Calculated properties

r2SCAN+rVV10 predicts that the etch step (*Ge)2(*SiH)Ge• + NF3(g) → (*Ge)2(*SiH)GeF + NF2(g) (the dangling bond taking F from NF3) on (2×1) Si0.5Ge0.5(100) with one hydrogen atom chemisorbed on each atom of the surface dimers (1.22 nm² supercell) (remark: its k-points omit Γ, so the gap may be too wide; one random arrangement of the alloy) has a highest occupied level of the slab (before the step, relative to vacuum) of -5.00 eV, a lowest unoccupied level of the slab (before the step, relative to vacuum) of -4.11 eV and a highest occupied level of the slab (after the step, with any gaseous product gone, relative to vacuum) of -5.38 eV.

r2SCAN+rVV10 predicts that the reaction N-H* + Si(OMe)4 → N-Si(OMe)3* + MeOH (first ligand exchange) on (0001) surface of β-Si3N4 covered with NH2 (6.0 nm⁻²) and NH (6.0 nm⁻²) (1.50 nm² surface cell) has a highest occupied level of the slab (before the step, relative to vacuum) of -4.24 eV, a lowest unoccupied level of the slab (before the step, relative to vacuum) of -0.54 eV and a change in the cell's outward dipole (at the transition state, from the surface before the step) of -0.13 e Å.

r2SCAN+rVV10 gives the reaction O-W(NtBu)2(NMe2)* + H → O-W(NtBu)2(NMeCH2)* + H2 (hydrogen abstraction by a radical; following O-H* + W(NtBu)2(NMe2)2 → O-W(NtBu)2(NMe2)* + HNMe2; the grafted W is bonded to one O of the surface) on α-cristobalite SiO2(101) surface with 4.9 single silanol groups/nm² (1.63 nm² surface cell) a highest occupied level of the slab (after the step, with any gaseous product gone, relative to vacuum) of -3.91 eV, a lowest unoccupied level of the slab (after the step, with any gaseous product gone, relative to vacuum) of -2.35 eV and a change in the cell's outward dipole (after the step, with any gaseous product gone, from the surface before the step) of -0.02 e Å.

r2SCAN+rVV10 predicts that the etch step (*Ge)2(*GeBr)GeBr + H2O(g) → (*Ge)2(*GeBr)Ge(OH) + HBr(g) (H2O replacing Br) on Ge(100)-(2×1), with one Br on each dimer atom (1.28 nm² cell) (remark: its k-points omit Γ, so the gap may be too wide) has a highest occupied level of the slab (before the step, relative to vacuum) of -6.04 eV, a lowest unoccupied level of the slab (before the step, relative to vacuum) of -4.78 eV and a highest occupied level of the slab (after the step, with any gaseous product gone, relative to vacuum) of -6.04 eV.

r2SCAN+rVV10 predicts that the reaction O-H* + Nb(OEt)5 → O-Nb(OEt)4* + EtOH (first ligand exchange) on hydroxylated α-Al2O3(0001), with 15.3 bridging OH per nm² (1.37 nm² surface cell) has a highest occupied level of the slab (after the step, with any gaseous product gone, relative to vacuum) of -5.08 eV, a lowest unoccupied level of the slab (after the step, with any gaseous product gone, relative to vacuum) of -1.43 eV and a change in the cell's outward dipole (after the step, with any gaseous product gone, from the surface before the step) of 0.37 e Å.

r2SCAN+rVV10 predicts that the etch step (*N)(*O)2Si(OH) + H2O(g) → (*O)2Si(OH)2 + *NH (H2O breaking the Si-N back bond) on amorphous Si2N2O surface bearing 1.7 NH2 groups, 3.4 OH groups and 3.4 NH groups per square nanometer (four-coordinate Si site, Si-O = 1.62/1.63/1.63 Å and Si-N = 1.71 Å in the initial state, 1.71 Å bond dissociates, 1.18 nm² periodic cell) (remark: one patch of a glass that a learned potential made; one site of one small amorphous model; the surface is metastable, as it has a lower form) has a highest occupied level of the slab (before the step, relative to vacuum) of -5.75 eV, a lowest unoccupied level of the slab (before the step, relative to vacuum) of -1.30 eV, a change in the cell's outward dipole (at the transition state, from the surface before the step) of 0.13 e Å and a Hirshfeld charge of the reacting N atom (at the transition state) of -0.30 e.

r2SCAN+rVV10 gives the reaction B(C2H5)3(g) + NH2* → NH(B(C2H5)2)* + C2H6(g) (exchange with a surface group; the two bonds swap partners) at a surface Al atom on AlN(0001) that is otherwise H-covered (H on three top atoms in four, a neighbouring Al bears H, 1.00 nm² cell) (remark: its k-points omit Γ, so the gap may be too wide; the surface rearranged as it relaxed) a highest occupied level of the slab (before the step, relative to vacuum) of -7.56 eV, a lowest unoccupied level of the slab (before the step, relative to vacuum) of -3.35 eV and a highest occupied level of the slab (after the step, with any gaseous product gone, relative to vacuum) of -7.04 eV.

r2SCAN+rVV10 predicts that the reaction Si-H* + BCl3 → Si-Cl* + BHCl2 (ligand's swap with surface hydrogen) on hydrogen-passivated Si(100)-2×1 surface with one H bonded to each dimer Si atom (1.18 nm² surface cell) (remark: its k-points omit Γ, so the gap may be too wide) has a highest occupied level of the slab (before the step, relative to vacuum) of -5.25 eV, a lowest unoccupied level of the slab (before the step, relative to vacuum) of -3.56 eV and a highest occupied level of the slab (after the step, with any gaseous product gone, relative to vacuum) of -5.46 eV.